Simulation summary

When tantalum-doped 2H-MoS<sub>2</sub> (P63/mmc) at a doping level of 5.8×10²⁰ atoms/cm³ (3.12% Mo-site substitution) (bulk layered crystal, periodic array of neutral dopants, at the undoped r2SCAN+rVV10 lattice, no spin-orbit coupling) is calculated with TASK on r²SCAN+rVV10 geometries (remark: the same calculation in HSE06 missed its lab check), the optical hole mass with E<sub>F</sub> shifted rigidly in the undoped host bands to give the same hole count is 0.811 m₀ and the unscreened plasma frequency ħω_p (rigid-band model of the undoped host, same hole density) is 0.990 eV.
When Ge-doped tetragonal Hf<sub>0.75</sub>Zr<sub>0.25</sub>O<sub>2</sub> (P42/nmc) with 3.12% of the cation sites substituted (stress-free, one quasi-random Hf23Zr8GeO64 cell) is calculated with r2SCAN (remark: the same calculation in r2SCAN+rVV10 missed its lab check), the energy relative to the polar o-phase (Pca2_1) is 36.0 meV per formula unit.
When Sc on Hf's site next to interstitial Cu in monoclinic HfO2 (P21/c) (net spin 1 μB at charge +1 and 0 μB at charge 0) is calculated with r²SCAN + one-dimensional multiphonon theory with HSE06 coupling (remark: other routes probably dominate; depends on where the coupling is taken; such values missed their lab check badly, and real capture can be far faster), the electron capture cross-section σ<sub>n</sub> at room temperature via direct multiphonon emission, defect charge q = +1 before capture is 9.9e-19 cm².
We ran r2SCAN on a Ga atom (with a share of the trapped electrons; neighbours O at 1.87, 1.94 and 1.99 Å; nearest metal Ga at 2.57 Å; 1.54 Å from the defect) at an O vacancy (charge 0; the missing O was bonded to 1 In and 2 Ga; nearest metals Ga at 1.4 Å, Ga at 1.5 Å, In at 3.3 Å, In at 3.4 Å and Ga at 3.5 Å) in amorphous multicomponent oxide with In, Ga and Zn cations in a mole ratio of 1:2:1 (remark: such values missed their lab check; a learned potential made the glass; includes a lasting rearrangement of the glass) and found that its C_Q (e²qQ/h) of ⁷¹Ga is -24.1 MHz and its EFG asymmetry parameter η is 0.44.
We ran PBEsol on r²SCAN geometries on vacancy-mediated migration of osmium in ScAl (Pm-3m, cubic) (starting from Os on Sc's site and a vacancy of Sc, whose lowest pair has Os moved to Al's site) (remark: the same calculation in r2SCAN missed its lab check) and found that its extrinsic diffusion activation energy (fixed vacancy concentration) is 1.16 eV.
We ran HSE06 on a copper dopant on a boron site in zinc-blende BN (charge -1, spin 1/2, about Cs symmetry, nucleus: B with 4 N at 1.51 to 1.59 Å, 2.58 Å from the atom with the most spin, mean of 2 alike, the lower in isotropic coupling's size of 2 such) (remark: in a test radical the isotropic part was over 25% off the all-electron value) and found that its smallest-magnitude principal value of the ¹¹B hyperfine tensor is -0.93 MHz, its middle ¹¹B hyperfine tensor eigenvalue (ordered by magnitude) is -3.54 MHz, its largest-magnitude principal value of the ¹¹B hyperfine tensor is -4.35 MHz and its core contribution to A<sub>iso</sub>(¹¹B) is 0.32 MHz.
When V_Ga near the SiO<sub>2</sub>/(1-100)-oriented GaN interface (6.2 Å into the GaN from interface 2, at a site bonded to 4 N) is calculated with HSE06 (remark: one site in one model; this method missed its lab check), the isotropic 14N hyperfine splitting constant of the atom bearing the most spin density, in the 0 charge state is 13.2 MHz.
We ran HSE06 on Ti on B's site in cubic BAs (F-43m) (net spin 0 μB at charge +1 and 1 μB at charge 0, in a metastable form at charge 0) (remark: it has rearranged away from the named sites; other motions may carry the capture; such barriers missed their lab check, and real ones can be far lower) and found that its non-radiative electron-capture barrier by Marcus theory, starting from charge state +1 is 1.34 eV.
When a Hf atom (bonded to 1 H at 1.83 Å and 6 O at 2.05 to 2.38 Å; bonded to the added H; 0.1 Å into the amorphous SiO2 from the interface) at interstitial H (charge -1; 1.8 Å into the amorphous SiO2 from the interface) in a stack of non-crystalline HfO<sub>2</sub> layer over a non-crystalline SiO<sub>2</sub> underlayer is calculated with PBEsol ΔSCF on HSE06 geometries (remark: atoms' shifts narrowly missed their lab check; one small model of the interface; the frozen core made Hf's shifts 21% too large in test molecules; includes this model's interface dipole), the ΔBE(Hf 4f) vs. the interior mean of defect-free amorphous HfO<sub>2</sub> is -0.16 eV, the hafnium 4f chemical shift excluding final-state screening, referred to the average photoemission line inside the amorphous HfO<sub>2</sub> film without the defect is -0.31 eV and the Hf 4f CLS, screening part (ref. mean line inside defect-free a-HfO<sub>2</sub>) is 0.15 eV.
When a platinum dopant on a boron site in Al<sub>7</sub>BN<sub>8</sub> (Cm, monoclinic) (an ordered alloy) is calculated with DD-RSH-CAM, the distance between Pt and its nearest neighbor N in the +3 charge state is 1.91 Å, the Pt displacement from the ideal lattice site, charge state +3 is 0.28 Å, the distance between Pt and its nearest neighbor N in the +2 charge state is 1.97 Å, the Pt displacement from the ideal lattice site, charge state +2 is 0.30 Å, the distance between Pt and its nearest neighbor N in the +1 charge state is 2.03 Å and the Pt displacement from the ideal lattice site, charge state +1 is 0.26 Å.
We ran ωB97M-V//ωB97X-D3(BJ) on gaseous Zr(GeH3)(NMe2)3 (name: tris(dimethylamido)(germyl)zirconium) and found that its root-mean-square orbital radius r<sub>rms</sub> of the electron removed by vertical ionization is 1.8 Å.
We ran r²SCAN molecular dynamics on the recoil ejection of GeH from the surface of Si<sub>0.5</sub>Ge<sub>0.5</sub>(100) with each dimer's Si capped by OH and its Ge by H, in an anti-aligned (alternating-side) pattern along the row (kick along the outward normal to the group GeH as a whole, which has 3 Ge-Si bonds to the surface and whose Ge lies 2.14 Å below the highest atom, 1.22 nm² cell at 0 K, one trajectory after a recoil of 8.597 eV, the departing fragment being the kicked atoms with any ligands that hung on them, less any that have broken away) and found that its surface-ward force on the departing fragment at 11.8 fs is 3.33 eV/Å, its surface-ward force on the departing fragment at 23.8 fs is 4.34 eV/Å, its surface-ward force on the departing fragment at 37.3 fs is 3.97 eV/Å, its surface-ward force on the departing fragment at 56.15 fs is 2.32 eV/Å, its surface-ward force on the departing fragment at 81.43 fs is 1.54 eV/Å and its surface-ward force on the departing fragment at 112.32 fs is 0.70 eV/Å.
When amorphous indium tin zinc oxide (In:Sn:Zn = 4:1:1 in atomic ratio) with interstitial hydrogen (150-atom sample no. 1) is calculated with HISS (remark: a learned potential made the glass; not checked against measurements), the charge transition level ε(+1/-1) below the CBM using the lowest-energy site of each charge state (-1 state restricted to the hydride) is -0.81 eV and the CTL (+1/-1) depth from the CBM, most stable site at each charge is -0.54 eV.
When the aqueous species WOF<sub>5</sub>²⁻ (octahedral, doublet) is calculated with ωB97M-V/SMD//B3LYP-D4 with 12 explicit outer waters, the intrinsic atomic orbital charge summed over the explicit outer waters is -0.36 e.
When an ordered monolayer of the phosphonic acid C10H6F17O3P (R-PO(OH)2 → RPO3H* + H*, R = 1H,1H,2H,2H-perfluorodecyl, H* on a surface anion) on bare (10-10)-oriented AlN surface (2.59 molecules per nm², 2 per cell) is calculated with rev-vdW-DF2 (remark: this kind of calculation missed its lab check; such changes were mostly too negative; protons moved, so the layer isn't quite the equation's product), the ΔWF upon coating (vacuum-level offset, band bending not included) is 2.19 eV.
When partially F-substituted Si(100)-(2×1):Br (one Br per dimer atom, 3.4 Br nm⁻² exchanged for F) (1.18 nm² cell) is calculated with RPBE//r²SCAN+rVV10 (remark: r2SCAN+rVV10 missed its lab check on level shifts), the change in vacuum level on surface modification, aligned to the potential in the slab interior is 0.33 eV.
We ran r²SCAN+rVV10 on an individual Cl atom on a defect-free, free-standing trigonal prismatic (1H) WSe<sub>2</sub> monolayer (at the transition state for passing through) (remark: bonds of the sheet break open; new bonds form within the sheet) and found that its deformation energy E<sub>def</sub> of the sheet is 6.67 eV and its M<sub>tot</sub> (spin) is 1 μ_B.
We ran HSE06 on the complex formed by a monovacancy and a hydrogen interstitial defect in diamond-cubic Ge (Fd-3m, cubic) (at the measured lattice, charge -2, spin 1/2, about Cs symmetry, nucleus: Ge with 4 Ge at 2.45 to 2.49 Å, 4.31 Å from the atom with the most spin, mean of 2 alike) (remark: probably depends on the cell's size; sensitive to the k-mesh; the isotropic part lacks core polarization) and found that its isotropic hyperfine coupling A<sub>iso</sub> of the ⁷³Ge nucleus is -9.30 MHz and its ⁷³Ge dipolar hyperfine constant T (A∥ = a<sub>iso</sub> + 2T) is -2.17 MHz.
We ran r²SCAN on r²SCAN+rVV10 geometries on a Zr atom (in C9H24N3O3Zr; bonded to 3 N, and to 2 O of the surface) of the adsorbed product of the step O-Zr(NEtMe)3* + O3 → O-Zr(NEtMe)2(NMeCHMe-OOOH)* (earlier: Zr(NEtMe)4 binds at O-H and loses NEtMe as HNEtMe) on (101) surface of α-cristobalite SiO<sub>2</sub> with a single-silanol density of 4.9 nm⁻² (coverage 0.61 per nm²) (remark: the product may have lower forms) and found that its ground-state partial charge on Zr from Bader analysis is 2.45 e, its QTAIM charge of Zr in the presence of the core hole, including the hole's charge is 2.39 e and its extra electrons in the adsorbate's Bader volumes with the core hole relative to the ground state (overestimate of charge transfer) is 0.20.
We ran HSE06 on the magnesium–vacancy pair in diamond (C) (charge -1, spin 3/2, about C2h symmetry, nucleus: C with 4 C at 1.54 to 1.55 Å, 2.42 Å from the atom with the most spin, mean of 4 alike) (remark: the ground state is unsure) and found that its principal ¹³C hyperfine coupling constant of smallest magnitude is 6.51 MHz, its ¹³C hyperfine tensor eigenvalue with the second-largest absolute value is 6.54 MHz, its largest-magnitude principal value of the ¹³C hyperfine tensor is 10.8 MHz and its core-polarization contribution to the ¹³C isotropic hyperfine coupling constant is -1.29 MHz.
When the reaction Ru(cymene)(tmm)* → Ru(CH2C(CH)CH2)(cymene)* + H* on Ru(0001) precovered with 1.9 tmm per nm² (1.59 nm² cell, cymene: p-cymene, tmm: trimethylenemethane) is calculated with harmonic transition-state theory on optB88-vdW//rev-vdW-DF2 (remark: the same calculation in rev-vdW-DF2 missed its lab check on clean surfaces' barriers; the barrier may be too low, as DFT didn't follow the whole path; any barrier to entering the layer is left out; may be too fast, as any rise to the separated fragments isn't counted), the log10 of the reactive sticking coefficient at 300 °C, neglecting site blocking by the layer is -0.1.
When Al(CH<sub>3</sub>)<sub>2</sub>Cl* on Al<sub>3</sub>Ti(110) (Al-terminated) with 8.6 Br per nm² pre-adsorbed (1.4 nm² cell) is calculated with rev-vdW-DF2 (remark: the surface itself rearranges; the layer rearranges into a lower form than its reference; may include a further rebuilding of the surface), the sum of net atomic Bader charges over the adsorbate is -0.01 e, the adsorption-induced work function change is 0.20 eV and the highest adsorbate normal-mode frequency (harmonic approximation) is 3013 cm^-1.
We ran LAK on r²SCAN geometries on an O atom (bonded to 3 In and 1 Zn; 3.59 Å from the defect) at an O vacancy holding one H (charge +1; as H on metal; the missing O was bonded to 3 In and 1 Zn; nearest metals Zn at 2.0 Å, In at 2.1 Å, In at 2.2 Å, In at 2.8 Å and In at 3.5 Å) in amorphous In-Zn oxide (In:Zn = 2:1) (remark: such values missed their lab check; a learned potential made the glass; the sign means little, as η is near 1) and found that its electric quadrupole coupling constant C_Q of the O-17 nucleus is 2.66 MHz.
We ran LAK on r²SCAN geometries on an O atom (bonded to 3 Ga; 2.98 Å from the defect) at an O vacancy (charge +2; the missing O was bonded to 3 Ga; nearest metals Ga at 1.6 Å, Ga at 2.1 Å, Ga at 2.2 Å, Ga at 3.1 Å and Ga at 3.3 Å) in amorphous form of Ga<sub>2</sub>O<sub>3</sub> (remark: such values missed their lab check; a learned potential made the glass; includes a lasting rearrangement of the glass) and found that its electric quadrupole coupling constant C_Q of the O-17 nucleus is 5.42 MHz.
We ran rev-vdW-DF2 on the transition state for diffusion of N into the Si/Ti-terminated C54-TiSi2(131) surface (axes a < b < c, the most weakly bound atom of an adsorbed layer of 9.5 N atoms/nm² (7 per cell), with the others left on the surface, between its most stable site up to 2.15 Å deep and that 2.15 to 4.3 Å deep) (remark: the layer reconstructs the surface, and other reconstructions may be lower) and found that its ν<sub>⊥</sub>(N) (lower of two modes perpendicular to the path, fixed host) is 636 cm^-1 and its wavenumber ν̃ of the higher of two localised N modes across the path in a static lattice is 713 cm^-1.
When heavily selenium-doped GaP (F-43m, 1.5×10²¹ dopant atoms/cm³ on 6.25% of the phosphorus sites) (periodic array of neutral dopants, at the undoped r2SCAN lattice, no spin-orbit coupling) is calculated with HSE06 on r²SCAN geometries (remark: this method missed its lab check; the sampled k-points may miss some valleys), the E<sub>F</sub> − E<sub>V</sub> is 2.579 eV, the m*<sub>e</sub>,opt is 0.405 m₀ and the Drude plasma frequency is 2.29 eV.
We ran r2SCAN on tetragonal MoSi<sub>2</sub>(110)/β-Si<sub>3</sub>N<sub>4</sub>(0001) coincidence interface with Co substituting for Si (most stable site, one solute atom per 0.53 nm², matched at 3:1 surface cells, rotated by 29.9°, Si3N4 strained by 3.1% and 2.8%) (remark: an idealized interface, with no sites tried inside the Si3N4) and found that its shortest Co-N distance from the solute is 1.81 Å, its shortest Co-Mo distance from the solute is 2.48 Å, its Bader charge on the Co solute atom is 0.26 e, its local magnetic moment of the Co solute from Hirshfeld analysis is 1.39 μ_B and its V<sub>Vor</sub>(Co solute) is 13.4 Å^3.
We ran RPBE at r²SCAN's lattice on the complex formed by a carbon-on-silicon antisite and a silicon vacancy in beta-SiC (3C polytype, charge -1, Cs symmetry, local vibrational mode: the 2nd highest of 3, in a phonon gap) (remark: its lab check passed, but had no case like this) and found that its harmonic frequency ω is 700 cm^-1.
We ran BEEF-vdW on rev-vdW-DF2 geometries on an ordered monolayer of the phosphonic acid C11H26NO3P (R-PO(OH)2 → RPO3H* + ½ H2, R = 11-aminoundecyl) on bare Rh(111) surface (remark: this kind of calculation missed its lab check) and found that its grafting density giving the lowest per-molecule energy (of 3.22, 4.02 and 4.6) is 3.22 molecules/nm².
We ran r2SCAN on an H atom (neighbours Zn at 1.76 Å (which has 4 O), In at 2.01 Å (4 O); nearest O at 2.63 and 2.80 Å) at interstitial H (charge -1; as H on metal; nearest metals Zn at 1.8 Å, In at 2.0 Å, In at 3.3 Å, In at 3.3 Å and In at 3.4 Å) in indium zinc oxide (amorphous, 5 In per 1 Zn) (remark: such values missed their lab check, which had only other elements; a learned potential made the glass; usually not the lowest form at this charge) and found that its quadrupolar coupling C_Q(²H) is 0.047 MHz and its EFG asymmetry parameter η is 0.30.
We ran HISS on the complex formed by a fluorine dopant on a nitrogen site and a sulfur dopant on a nitrogen site in hexagonal GaN (net spin 0 μB at charge +3 and 1 μB at charge +2, in a metastable form at charge +3) (remark: one charge is never the lowest (negative U); the pair isn't bound at some charges; from an extrapolated curve; such values missed their lab check) and found that its Franck–Condon shift d<sub>FC</sub> in charge state +2, from the geometry of charge state +3 is 1.49 eV.
When Ga on Hf's site next to N on O's site in HfZrO4 (Pc) (polar orthorhombic phase, Hf and Zr in alternate (001) planes, charge +3, spin 1/2, on the O site with 1 Hf and 2 Zr at a mean 2.11 Å, about C1 symmetry, nucleus: N with 2 O at 1.30 to 1.35 Å and 1 Ga at 1.93 Å, part of the defect and with the most spin) is calculated with r²SCAN on HSE06 geometries (remark: in a test radical the isotropic part was over 25% off the all-electron value), the ¹⁴N Fermi contact hyperfine constant is 54.9 MHz and the ¹⁴N dipolar HFCC A<sub>dip</sub> (A∥ = A<sub>iso</sub> + 2A_dip) is 32.4 MHz.